Calculated properties

lanthanum lead chloride La$_{5}$Pb$_{3}$Cl in P6$_{3}$/mcm by DFT (PBE) → theoretical HOMO-LUMO gap 0.000 eV
ordered Hf$_{0.25}$Zr$_{0.75}$S$_{0.25}$Se$_{1.75}$ in P3m1 by PBE+D3(BJ) → theoretical HOMO-LUMO gap 0.150 eV
ordered Cd$_{0.2}$Hg$_{0.8}$S in Imm2, As replacing S (next to 2 Cd and 2 Hg), 20% As by AM05 → theoretical HOMO-LUMO gap 0.000 eV
ordered LiTa$_{0.5}$Nb$_{0.5}$S$_{3}$ in R3, neutral Nb on the Li site (site 2 of 2), 30-atom cell by HSEsol → theoretical HOMO-LUMO gap 0.000 eV
ordered In$_{0.5}$Al$_{0.5}$Sb$_{0.25}$P$_{0.25}$As$_{0.5}$ in Pm, Mg replacing In (next to 1 As, 1 P and 2 Sb), 25% Mg by SCAN → theoretical HOMO-LUMO gap 0.000 eV
gallium aluminum oxide GaAlO$_{3}$ in P2$_{1}$, N replacing O (next to 1 Al and 2 Ga), 8.33% N by HSE06@PBE → theoretical HOMO-LUMO gap 2.807 eV, net spin magnetic moment per cell 1 Bohr magnetons, maximum local spin moment 0.287 Bohr magnetons
ordered W$_{0.5}$Mo$_{0.5}$Se$_{0.25}$Te$_{1.75}$ in P3m1, neutral W vacancy (next to 3 Se and 3 Te), 36-atom cell by DFT-LDA → theoretical HOMO-LUMO gap 0.000 eV
ordered MoSe$_{1.5}$Te$_{0.5}$ in P3m1, neutral Mo vacancy (next to 3 Se and 3 Te), 24-atom cell by HSE06 hybrid DFT (remark: doubtful: the k-points may have missed a band edge, or a crossing of bands) → theoretical HOMO-LUMO gap 0.000 eV